Computed values

lanthanum zirconium silver nitride LaZrAgN (Cmcm)
functional: DFT-r2SCAN
lattice constant a: 3.513 Å
lattice constant b: 19.65 Å
lattice constant c: 4.552 Å
density: 7.439 g/cm³
mean distance to the nearest neighbour: 2.509 Å
shortest distance from Zr to its first shell of neighbours: 2.268 Å

Os4Sr2GeP3 (Amm2), pressurized to 6 GPa
functional: DFT-r2SCAN
lattice constant a: 5.812 Å
lattice constant b: 5.813 Å
lattice constant c: 10.25 Å
density: 10.56 g/cm³
mean distance to the nearest neighbour: 2.501 Å
shortest distance from Os to its first shell of neighbours: 2.311 Å

ordered In0.5Al0.5N (P-4m2), pressurized to 2 GPa
functional: DFT-r2SCAN
lattice constant a: 3.280 Å
lattice constant c: 4.703 Å
density: 5.573 g/cm³
mean distance to the nearest neighbour: 1.968 Å
mean distance from the N site to its 4 nearest neighbours: 2.024 Å

ordered Hf0.25Ti0.75S2 (R-3m)
functional: r2SCAN+D3(BJ)
lattice constant a: 6.929 Å
lattice constant c: 17.69 Å
density: 3.918 g/cm³
mean distance to the nearest neighbour: 2.435 Å